First-principles data

[r2SCAN+rVV10 on rescaled r2SCAN geometries] Nb (Im-3m), F at a vacancy trap site, F next to 5 Nb (remark: not checked against measurements): vacancy trapping energy of interstitial fluorine neglecting zero-point energy (positive when trapping is favorable) = 1.68 eV, trapping energy of interstitial fluorine at the vacancy (positive if trapping is favourable, including r2SCAN zero-point energy) = 1.69 eV
[ωB97M-V//ωB97X-D3(BJ)] the gas-phase oxidative addition Co(CH2CHCH2)(CO)2 + NH3 → CoH(CH2CHCH2)(NH2)(CO)2 (remark: this method missed its lab check on transition metals' reaction enthalpies; a species has a lower, rearranged form; the path may end in a higher isomer of the product): ΔHr(T = 298 K) = 94.6 kJ/mol, reaction Gibbs free energy (T = 100 °C, p = 1 bar) = 150.8 kJ/mol, reaction Gibbs free energy (T = 200 °C, p = 1 bar) = 166.0 kJ/mol, reaction Gibbs free energy (T = 300 °C, p = 1 bar) = 180.9 kJ/mol, reaction Gibbs free energy (T = 400 °C, p = 1 bar) = 195.6 kJ/mol